First-principles data

Y8Pt8O27 (space group C2) by DD-r2SCANH with spin-orbit coupling → calculated E_g 2.18 eV
MgCdSb4 (space group P21) by r2SCAN+rVV10 → ΔE_f -0.10 eV/atom
gallium antimonate (space group P2_1/c, #14) by HSE → calculated E_g (direct) 3.10 eV
(001)-oriented Hf2TiPt3Zn3 surface (space group Cmcm, #63) by r²SCAN → surface energy 1.70 J/m2
Ra2ZrSi2O8 (space group P-3, #147) by r²SCAN → ΔE_f -3.26 eV/atom
barium hafnium sulfide (space group Pnma, #62) by r2SCAN+rVV10 → crystal density 5.62 g/cm^3, energy above the convex hull of competing phases -28 meV/atom, atomization energy per atom 5.79 eV/atom
BaCdSiO4 (space group Ama2, #40) by r²SCAN → minimum principal converse piezoelectric coefficient d with the field along the polar axis -0.4 pC/N, k²_max (thickness-shear mode) 21.1 %, max. clamped-film piezoelectric constant e31,f 1.23 C m⁻², max. harvester FoM e31,f²/ε 12.3 GPa
ordered In0.5GaAl0.5BiSb (space group Fmm2, #42) by r²SCAN → crystal density 6.10 g/cm^3, energy above the convex hull of competing phases 28 meV/atom, atomization energy per atom 2.78 eV/atom, electronic density of states at the Fermi level N(E_F) 0.01 per eV per atom